Calculated properties

ScHf2Sn (Cmcm) by r2SCAN meta-GGA => E_f -0.30 eV/atom
double perovskite Ca2CoReO6 by r2SCAN+U => net spin moment 0.20 μB/atom
LiCaAl3N4 (I41/a), (001) surface by r2SCAN meta-GGA => E_surf 2.01 J/m^2
ilmenite potassium metaantimonate by HSE06 hybrid DFT => computed band gap 4.37 eV
Dy2Ti2O5S2 (I4/mmm), element: O, hole: whole by r2SCAN, with a whole hole => first inflection point of the O K-edge with a full core hole 530.6 eV, O K-edge first-peak energy with a full core hole 531.3 eV, X-ray absorption cross section at the first maximum of the oxygen K edge in the full-core-hole approximation 0.828 Mb, energy of the strongest O K-edge peak (full core hole) 531.3 eV
CsNb(PO4)2 (C2/m) by r2SCAN meta-GGA => computed band gap 3.19 eV
Sc3Se4 (R3m) by vdW-DF-cx => crystallographic density Dx 4.74 g/cm³, E_hull (compound itself excluded from the hull) 89 meV per atom, density of states at the Fermi level 0.30 per eV per atom
marcasite-type ruthenium ditelluride(110) surface by r2SCAN meta-GGA => E_surf 1.15 J/m^2
zinc orthosilicate (Pbca) by r2SCAN meta-GGA => crystallographic density Dx 4.59 g/cm³, E_hull (compound itself excluded from the hull) 45 meV per atom, cohesive energy per atom 4.93 eV/atom; vs experimental value: Zn2SiO4 (willemite, R-3): density 4 g/cm³ (specific gravity)
ordered Sr0.5Ca1.5Si (P2_1/m) by r2SCAN meta-GGA => E_f -0.54 eV/atom
orthorhombic vanadium(III) orthophosphate (Cmcm) by r2SCAN+U => net spin moment 0.00 μB/atom
ZnNi4O5 (C2/m) by r2SCAN+U => phonon mean free path at 50% cumulative lattice thermal conductivity at 300 K (BTE, r2SCAN+U) 117.4 nm, 4-phonon to total scattering rate ratio τ_4ph⁻¹/τ_tot⁻¹ for heat-carrying modes (phonon BTE, r2SCAN+U, 300 K) 8.2 %, relative increase in r²SCAN+U κph at T = 300 K with isotope scattering switched off 2.3 %
Ru4Rh5 (R-3m) by r2SCAN meta-GGA => net spin moment 0.00 μB/atom
T2-MgAl2C2, temperature: 300, grain: 20, mass of: Mg, mass: 6.0 by Boltzmann equation in r2SCAN, with Mg's mass set to 6 => mean LTC at 300 K and 20 nm grain size from BTE calculations with the r2SCAN meta-GGA after changing one element's atomic mass 9.01 W/m·K
Y2ZnS (Cmcm) by r2SCAN meta-GGA => bulk modulus K 80 GPa
ordered CuTe0.25S0.75(210) surface (Pmn2_1) by r2SCAN meta-GGA => E_surf 0.42 J/m^2
NaAlSe2 (I4/mcm), (110) surface by r2SCAN meta-GGA => ionization energy 4.40 eV
As2SO6 (P2_12_12) by Boltzmann equation in r2SCAN+D4 => mean fractional phonon linewidth ⟨Γ/ω⟩ at T = 300 K from vdW-corrected r²SCAN 15.5 %
starovaite (KCu5V3O13) by r2SCAN+U => E_f -1.67 eV/atom
Sc2HfSe4(201) surface (Cmmm) by r2SCAN meta-GGA => vacuum work function 3.64 eV
monazite-type strontium chromate(VI), (010) surface, spin-paired calculation by r2SCAN meta-GGA => E_surf 0.38 J/m^2
PrAl2Si2(10-12) surface (P-3m1) by r2SCAN+rVV10 => E_surf 1.05 J/m^2
ordered BeTe0.6Se0.4 (I-4m2) by r2SCAN with independent particles and HSE06's gap, where absorption reaches 1 per μm (remark: 1.29 eV above the gap) => photon energy at α = 1 × 10⁴ cm⁻¹ 3.93 eV
Pd5Al2 (Ibam) by r2SCAN meta-GGA => avg. imaginary dielectric constant from band-to-band transitions (800–2500 nm) 37.9, volume-normalized absorption cross-section of a small spherical particle in water, averaged over λ = 700–1350 nm 5.5 μm² per μm³, volume-normalized absorption cross-section of a small spherical particle in water, averaged over λ = 400–700 nm 19.1 μm² per μm³